Computed values

clean W(110), WCl5 adsorbed on a full inhibitor layer of bis(dimethylamino)dimethylsilane (bound by SiMe2(NMe2)2 → SiC4H12N* + C2H6N*; 1.3 per nm²), less one molecule per cell,, 1.48 nm² supercell; r2SCAN+rVV10; shortest distance from the molecule's Cl to the surface's W 2.45 Å; shortest distance from the molecule's W to the surface's W 2.65 Å; height of the precursor's W above the undisturbed layer's top heavy atom -1.5 Å; net Bader charge of the adsorbed molecule -1.90 e